PBEsol ΔSCF on r2SCAN+rVV10 geometries gives a surface Si atom (bonded to O and 2 Si, and to F of the adsorbate; 1.3 Å below the adsorbate-free surface's top heavy atom) beside reacted NF3 (split into N (on Si) and 3 × F (on Si)) on Si(100)-(2×1) with every dimer capped by one OH and one H, the OH groups aligned on one side of the row (θ = 0.85 nm⁻²) (remark: other products may be lower) an EB(Si 2p3/2) (adsorbate-free surface E_vac = 0, calibrated to one experimental line) of 106.01 eV and a Si 2p3/2 relative binding energy (substrate line set to zero) of 2.30 eV.